DFT results

the gas-phase oxidative addition Ir(Me-amd)(CO) + H2 → IrH2(Me-amd)(CO), Me-amd: N,N'-dimethylacetamidinate
functional: transition-state theory with Eckart tunneling on ωB97M-V//ωB97X-D3(BJ)
remark: this method missed its lab check on rates; in ωB97M-V at 300 °C it's limited by collisions, so only an upper bound; a lower saddle may exist; overstated, as the saddle lies below the reactants; may be far slower at low pressure
log10 P_rxn (per collision, T = 100 °C, high-pressure limit): 0.0
log10 P_rxn (per collision, T = 200 °C, high-pressure limit): 0.0
log10 P_rxn (per collision, T = 300 °C, high-pressure limit): 0.0
log10 P_rxn (per collision, T = 400 °C, high-pressure limit): 0.0

palladium [Fm-3m], Br at a vacancy trap site
functional: r2SCAN+rVV10 on rescaled r2SCAN geometries
remark: not checked against measurements; run without spin, though r2SCAN would give the crystal moments; the small cell strains the interstitial, raising its energy
log10 of the vacancy concentration per host atom required to trap 50% of the Br at 100 °C: -59.2
log10 of the vacancy concentration per host atom required to trap 50% of the Br at 400 °C: -33.6
log10 of the vacancy concentration per host atom required to trap 50% of the Br at 800 °C: -21.8

amorphous In-Ga oxide (In:Ga = 1:2), O atom (bonded to 1 In and 2 Ga; 3.88 Å from the defect) (the lower in shift of 2 such) at an O vacancy holding two H (charge +2; as one H on metal and a hydroxyl; the missing O was bonded to 2 Ga; nearest metals Ga at 1.8 Å, Ga at 2.0 Å, Ga at 2.7 Å, In at 3.3 Å and In at 3.5 Å)
functional: r²SCAN
remark: not checked against measurements; a learned potential made the glass; without the cell's charged background, about 0.2 eV higher per unit of positive charge; with the core hole its sign may differ
initial-state O 1s core-level binding energy shift relative to the O average in the defect-free film: -0.06 eV
initial-state contribution to the O 1s binding energy shift, referenced to the same atom with no defect present: 0.14 eV

non-crystalline In-Ga oxide of metal composition In:Ga = 1:1, O atom (bonded to 2 In and 1 Ga at 1.95 to 2.18 Å), defect-free, quenched sample 5
functional: HSE06 on r2SCAN geometries
remark: such values missed their lab check; a learned potential made the glass
C_Q(¹⁷O): 2.00 MHz

hafnium dioxide [Pca2_1], strontium–yttrium defect pair (SrHf–YHf), charge 0, spin 1/2, about C1 symmetry
functional: HSE
remark: a lower, rearranged state exists; the electron may be partly the host's own
integrated spin density summed over all Hf sites: -0.04 electrons
integrated spin density summed over all O sites: 1.03 electrons
integrated spin density summed over all Sr sites: 0.00 electrons
integrated spin density summed over all Y sites: 0.00 electrons

4H-silicon carbide, aluminum–aluminum defect pair (AlSi–AlSi), 4H polytype, charge 0, spin 1, on the quasi-cubic site of Si and the quasi-cubic site of Si, about Cs symmetry, nucleus: Si with 4 C at 1.83 to 1.90 Å, 1.83 Å from the atom with the most spin
functional: HSE
remark: the ground state is unsure; probably depends on the cell's size; the isotropic part lacks core polarization
²⁹Si a_iso: 14.8 MHz
²⁹Si dipolar hyperfine coupling T (A∥ = a_iso + 2T): -0.15 MHz

wurtzite ZnO with Be on 8.33% of the cation sites, (0001) film at -2% biaxial strain, one quasi-random Zn44Be4O48 cell, lowest unconstrained path found for polarization reversal in 48 formula units
functional: HSE06 on r2SCAN+rVV10 geometries
theoretical band gap (at the transition state): 2.8 eV

cubic gallium(III) arsenide, copper–hydrogen defect pair (Cu_Ga–H_i), charge -1, atom: As with 1 Cu at 2.32 Å and 3 Ga at 2.42 Å, 2.3 Å from the defect
functional: PBEsol ΔSCF on r2SCAN geometries
remark: such values missed their lab check; one k-point can split like atoms by about 0.3 eV
As 3d core-level binding energy shift from the defect-free crystal: -0.60 eV

reaction Mo(CH2CHCH2)Cp(CO)2* + O* → Mo(CH2CHCH)Cp(CO)2* + OH* on Mo(110) precovered with 9.1 O per nm², 1.75 nm² cell
functional: harmonic transition-state theory on RPBE//rev-vdW-DF2
remark: the layer rearranges into a higher form than its reference, and a lower one may exist; may be too fast, as any rise to the separated fragments isn't counted
log₁₀(k_1/s⁻¹), forward step, per site with θ = 1 for each adsorbed reactant, T = 200 °C: -6.1
log₁₀(k_1/s⁻¹), forward step, per site with θ = 1 for each adsorbed reactant, T = 300 °C: -2.8
log₁₀(k_1/s⁻¹), forward step, per site with θ = 1 for each adsorbed reactant, T = 400 °C: -0.5

cubic boron nitride, lithium-on-boron substitution (LiB)
functional: r2SCAN with HSE06 band edges
highest stable charge q: 1 e
lower limit of the stable charge states: -2 e

formation of adsorbed 1,3-cyclohexadiene and O* from cyclo[CH(O)CHCH2CH2CHCH]* on Ir(100), chd: 1,3-cyclohexadiene
functional: harmonic transition-state theory on rev-vdW-DF2
remark: this method missed its lab check on barriers
log10 k_fwd (s⁻¹) at 200 °C: 4.4
log10 k_fwd (s⁻¹) at 300 °C: 5.9
log10 k_fwd (s⁻¹) at 400 °C: 7.0
log10(k_rev/s⁻¹) at 300 °C, per site at unit coverages: 0.7

Al3Sc [Pm-3m], free-standing 0.93 nm diameter [111] nanowire, 28 atoms per repeat, as Al21Sc7, 300 K, current along the wire
functional: RPBE on rescaled r2SCAN geometries
remark: not checked against measurements; run without spin, though it may be magnetic
ballistic electrical conductance for a chemical potential shift of -0.1 eV: 1.66 G₀

amorphous AlF3 (a-AlF3), ligand transfer F* + AlH(CH3)2 → H* + AlF(CH3)2, which hands H to a top Al atom (originally bonded to 5 F), 1.39 nm² cell
functional: r2SCAN+rVV10
remark: not checked against measurements; one site of one small amorphous model
energy of the lowest-energy bound state located relative to the separated reactants: -2.21 eV
energy of the separated products relative to the most strongly bound state found: 2.07 eV

hydroxylated cubic bixbyite In2O3(111) (3.4 bridging OH/nm²), O atom (in C5H7O2; bonded to C, and to In of the surface; one of 2 alike) of reacted acetylacetone (enol) (split into C5H7O2 (on In) and H (on O)), coverage 0.56 per nm²
functional: PBEsol ΔSCF on r2SCAN+rVV10 geometries
remark: other products may be lower
O 1s core ionization energy (relative to the vacuum level of the surface with no adsorbate, calibrated using one experimental peak): 535.91 eV
ΔBE(O 1s) vs. the substrate peak: 1.86 eV

heavily C-doped Si3Ge (P-4m2) with 1.56% substitution on the Ge sublattice (1.9×10²⁰ cm⁻³), ordered alloy, periodic array of neutral dopants, at the undoped r2SCAN lattice, no spin-orbit coupling
functional: LAK on r2SCAN geometries
remark: not checked against measurements
conduction band velocity normalized to the undoped band's at the level one electron per dopant would reach (corrected for the dopant array's band folding): 0.99
spectral weight of the unfolded conduction band at the level corresponding to one electron per dopant: 98 %
projection of the conduction band onto C atoms at the Fermi energy for one electron per dopant atom: 0.6 %
pre-doping CB weight on the replaced atom at E_F for 1 e⁻ per dopant: 0.6 %

amorphous Ga-Zn oxide (Ga:Zn = 2:1), O atom (bonded to 2 Ga and 1 Zn; 2.88 Å from the defect) at an O vacancy (charge 0; the missing O was bonded to 2 Ga and 1 Zn; nearest metals Ga at 1.5 Å, Ga at 1.6 Å, Zn at 1.6 Å, Zn at 3.7 Å and Ga at 3.8 Å)
functional: r²SCAN
remark: such values missed their lab check; a learned potential made the glass
C_Q(¹⁷O): 6.06 MHz
asymmetry parameter η of the electric field gradient tensor: 0.58